Simulation summary

optB86b-vdW on r²SCAN geometries predicts that Ta diffusion by exchange with a vacancy in RhAl [Pm-3m, #221] (substituting for Rh, as a complex with a vacant Rh site) has a local magnetic moment on Ta in the most stable configuration of 0 Bohr magnetons.